First-principles data

Formula & System & Functional & Remark & Nuclear quadrupole coupling constant C_Q of ²H [MHz] & Quadrupolar asymmetry parameter η$_Q$ \\
\hline
amorphous InGaZnO4 (cooled at 3 K/ps) & H atom (of a hydroxyl; nearest O at 0.975 and 2.13 Å; its O has Zn at 2.07 Å (which has 4 O), In at 2.22 Å (6 O), In at 2.29 Å (6 O)) at interstitial H (charge -1; as a hydroxyl; nearest metals Zn at 2.3 Å, Zn at 2.5 Å, In at 2.6 Å, In at 2.6 Å and Ga at 3.0 Å) & LAK on r2SCAN geometries & such values missed their lab check, which had only other elements; a learned potential made the glass; it may ionize in a larger cell; metals trap two of the electrons, and in HSE06 such forms are almost never as stable as charge +1 & 0.274 & 0.01 \\